First-principles data

CuPt$_{2}$(001) slab (space group Pnma), 8.1 Å thick film | PET-OMAD-S (machine-learned potential) | surface energy 1.9 J/m²
NaGeP (space group P63mc), (11-20) surface, 7.2 Å film | HISS (remark: doubtful: it includes the strain energy of another functional's geometry) | surface energy 0.8 J/m²
Zn$_{5}$Pd(010) slab (space group Cmmm), 17.3 Å thick film | PET-MAD-S 1.6 (machine-learned potential) | surface energy 1.2 J/m²
Zn$_{6}$Ag$_{5}$Au(010) slab (space group Cmmm), 19.7 Å thick film | r2SCAN+D3(BJ) (remark: doubtful: it includes the strain energy of another functional's geometry) | surface energy 1.4 J/m²
W2Cr (space group Cmcm), (001) surface, 10.9 Å film | LDA (remark: doubtful: it includes the strain energy of another functional's geometry) | surface energy 3.6 J/m²
ReRb$_{2}$Cl$_{6}$(111) slab (space group Fm-3m), 23.0 Å thick film | MACE-MPA-0+D3(BJ) (machine-learned potential) (remark: not the ground state) | surface energy 0.2 J/m²
YAuAgIn (space group F-43m), (110) surface, 9.7 Å film | PET-OMAD-S (machine-learned potential) | surface energy 1.0 J/m²
GaZr$_{2}$Y(110) slab (space group Cmcm), 12.5 Å thick film | r²SCAN | surface energy 1.6 J/m²
ordered Mg$_{0.25}$Cd$_{0.25}$Zn$_{0.5}$Te(11-20) slab (space group P3m1), 4.4 Å thick film | PBEsol | surface energy 0.2 J/m²
ZnCa$_{4}$O$_{5}$(110) slab (space group I4), 10.4 Å thick film | HSE06 | surface energy 1.2 J/m²
ordered AlAs$_{0.4}$Sb$_{0.6}$(010) slab (space group Cm), 8.4 Å thick film | MS2 (remark: doubtful: it includes the strain energy of another functional's geometry) | surface energy 0.7 J/m²
Mo$_{4}$Ta$_{5}$Hf(110) slab (space group P4/mmm), 9.1 Å thick film | PBEsol | surface energy 2.7 J/m²
Cd$_{2}$Sr(110) slab (space group Imma), 4.3 Å thick film | r²SCAN | surface energy 0.7 J/m²
Sr2AuBi (space group Fm-3m), (110) surface, 11.1 Å film | HSE12s (remark: doubtful: it includes the strain energy of another functional's geometry) | surface energy 0.5 J/m²
CaNi4Sb2 (space group P42/mnm), (100) surface, 7.5 Å film | HSE06 (remark: doubtful: it includes the strain energy of another functional's geometry) | surface energy 1.1 J/m²
PdNi3 (space group R-3m), (11-20) surface, 3.9 Å film | PET-OMat-S (machine-learned potential) | surface energy 2.0 J/m²
Pd$_{2}$Y$_{7}$S$_{2}$(010) slab (space group Imm2), 14.9 Å thick film | PBEsol | surface energy 1.5 J/m²
Ca2RhGeSn (space group C2/m), (010) surface, 4.4 Å film | r2SCAN+D3(BJ) (remark: doubtful: it includes the strain energy of another functional's geometry) | surface energy 1.2 J/m²
NiAuSb(110) slab (space group F-43m), 4.2 Å thick film | r2SCAN+rVV10 | surface energy 1.2 J/m²
Cd4HgSSe4 (space group Imm2), (100) surface, 8.6 Å film | HISS (remark: doubtful: it includes the strain energy of another functional's geometry) | surface energy 0.3 J/m²
MgBaGe(110) slab (space group P2$_{1}$3), 15.3 Å thick film | r²SCAN | surface energy 0.6 J/m²
Y4SnTe4 (space group C2/m), (010) surface, 8.6 Å film | HSE06 (remark: doubtful: it includes the strain energy of another functional's geometry) | surface energy 0.8 J/m²
V$_{2}$Ta$_{2}$CN$_{3}$(11-20) slab (space group P3m1), 6.2 Å thick film | HSE12 (remark: doubtful: it includes the strain energy of another functional's geometry) | surface energy 1.2 J/m²
Cu$_{2}$Co(111) slab (space group Fm-3m), 6.3 Å thick film | EAM (force field) | surface energy 0.8 J/m²
Sc4CP2 (space group Pbam), (010) surface, 15.5 Å film | r²SCAN | surface energy 1.7 J/m²
ordered Sc$_{2}$CS$_{0.5}$Se$_{0.5}$(11-20) slab (space group P-6m2), 6.9 Å thick film | HSE06 (remark: doubtful: it includes the strain energy of another functional's geometry) | surface energy 1.5 J/m²
CoRuTa$_{2}$Si$_{2}$(11-20) slab (space group R-3m), 3.9 Å thick film | r2SCAN+rVV10 | surface energy 2.3 J/m²
Ti$_{5}$Se$_{4}$(101) slab (space group I4/m), 9.7 Å thick film | r2SCAN+D3(BJ)-ATM | surface energy 1.7 J/m²
SrN$_{6}$(010) slab (space group Fddd), 8.6 Å thick film | TPSS (remark: doubtful: it includes the strain energy of another functional's geometry) | surface energy 0.3 J/m²
Mg3Ag3Zn2 (space group Immm), (100) surface, 6.7 Å film | HSEsol (remark: doubtful: it includes the strain energy of another functional's geometry) | surface energy 1.1 J/m²
Mg2Ag2In (space group P4/mbm), (100) surface, 11.3 Å film | HSE06 (remark: doubtful: it includes the strain energy of another functional's geometry) | surface energy 0.8 J/m²
ordered GaP$_{0.8}$As$_{0.2}$(100) slab (space group I-4m2), 7.8 Å thick film | MACE-MPA-0 (machine-learned potential) | surface energy 0.7 J/m²